Calculated properties

compound	space group	method	ratio of absorption cross-section to particle volume for a small sphere suspended in water at wavelengths of 400 to 700 nm [μm²/μm³]	ratio of absorption cross-section to particle volume for a small sphere suspended in water at wavelengths of 700 to 1350 nm [μm²/μm³]
La$_{2}$CuAl$_{7}$	P4mm	r2SCAN meta-GGA	11	4.0